Simulation summary

[r²SCAN on HSE06 geometries] monoclinic zirconia (space group P21/c, No. 14), As-on-O substitution, charge 0, spin 1/2, on the O site with 3 Zr at a mean 2.09 Å, about C1 symmetry, nucleus: O with 3 Zr at 2.08 to 2.23 Å, 2.6 Å from the atom with the most spin (remark: this charge is never the stable one; in a test radical the isotropic part was over 25% off the all-electron value): ¹⁷O hyperfine coupling (A_xx + A_yy + A_zz)/3 = -19.6 MHz, anisotropic part b of the ¹⁷O hyperfine interaction (A∥ = a_iso + 2b) = -7.38 MHz
[DD-PBE0 on HSE06 geometries] alpha-quartz SiO2 (space group P3221), As on Si's site next to As on Si's site, charge +1, spin 1/2, about C1 symmetry, nucleus: O with 1 Si at 1.65 Å and 1 As at 1.78 Å, 1.78 Å from the atom with the most spin (remark: this charge is never the stable one): ¹⁷O hyperfine coupling (A_xx + A_yy + A_zz)/3 = -68.2 MHz, anisotropic part b of the ¹⁷O hyperfine interaction (A∥ = a_iso + 2b) = -42.1 MHz, ¹⁷O quadrupole coupling constant = -6.73 MHz, N↑ − N↓ in the atom's Voronoi cell = 0.228 electrons
[r²SCAN on HSE06 geometries] InGaZnO4 (space group P2/m), Co on Ga's site, Ga and Zn ordered in rows, charge +1, spin 3/2, about Cs symmetry, nucleus: O with 1 Ga at 1.93 Å, 1 Co at 1.96 Å and 2 Zn at 2.03 Å, 1.96 Å from the atom with the most spin (remark: the ground state is unsure; in a test radical the isotropic part was over 25% off the all-electron value): ¹⁷O hyperfine coupling (A_xx + A_yy + A_zz)/3 = 0.28 MHz, anisotropic part b of the ¹⁷O hyperfine interaction (A∥ = a_iso + 2b) = 2.75 MHz
[HSE06] alpha-alumina (space group R-3c, No. 167), pair made of an O interstitial and a C-on-Al substitution, charge +2, spin 1/2, about C1 symmetry, nucleus: O with 1 O at 1.40 Å and 3 Al at 1.93 to 2.09 Å, 3.22 Å from the atom with the most spin: ¹⁷O hyperfine coupling (A_xx + A_yy + A_zz)/3 = -3.96 MHz, anisotropic part b of the ¹⁷O hyperfine interaction (A∥ = a_iso + 2b) = -7.09 MHz, ¹⁷O quadrupole coupling constant = -18.3 MHz, quadrupolar asymmetry parameter η_Q = 0.24, N↑ − N↓ in the atom's Voronoi cell = 0.026 electrons, integrated s spin density inside the atomic PAW sphere = 0.001 electrons